DFT results

compound & symmetry & case & method & remark & result \\
\hline
beta-Zn2V2O7 & #12 & under +1.8% shear between [010] and [100] & optB88-vdW & - & hole mass (harmonic mean over directions) 1.998 m_e \\
Sr2ZrHfO6 & #12 & - & HSE06 & doubtful & hole mass (harmonic mean over directions) 2.062 m_e \\
Y3AlO6 & R3 & at 9 GPa & AM05 & doubtful & hole mass (harmonic mean over directions) 2.071 m_e \\
B3 AlP & - & - & SCAN & - & hole mass (harmonic mean over directions) 0.363 m_e \\
Sn3AsO4F3 & #146 & - & vdW-DF-C09 & - & hole mass (harmonic mean over directions) 2.215 m_e \\
Al3Ga3S6TeSe2 & Cm & +3% biaxial strain in the (001) plane & PBEsol & - & hole mass (harmonic mean over directions) 0.837 m_e; energy relative to the unstrained cell 8.757 meV/atom; mean in-plane stress, positive in tension 2.049 GPa \\
Sr2Ta2O7 & #36 & +1.5% [010] uniaxial strain & TASK & doubtful & hole mass (harmonic mean over directions) 1.903 m_e \\
Cs2NaCoC6N6 & #225 & under biaxial strain of +1.2% in the (001) plane & HSE06 & doubtful & hole mass (harmonic mean over directions) 4.776 m_e \\